We ran r2SCAN on monoclinic Hf2 O6 Si1 [C2/c] and found that its mean atomic volume is 11.7 Å^3/atom.

We ran r2SCAN on the (010) face of orthorhombic As4 Ba2 Fe3 Ir1 [Ibam] and found that its surface energy per unit area is 0.77 J/m².